DFT results

the decomposition of surface-bound AlHF₂ to surface-bound AlHF and fluorine adatom on Mo(110) was studied in rev-vdW-DF2, where its Al-F distance in the transition state (breaking bond) equals 2.57 Å, its magnitude of the transition state's imaginary frequency (rigid slab) equals 140 cm-1, its net Bader charge on the adsorbate in the transition state equals -0.76 e and its zero-point correction to the forward barrier equals -0.04 eV.